- PdTeSe (P2_13): anisotropic Eliashberg theory in PBEsol T_c obtained by solving the anisotropic Eliashberg equations 3.9 K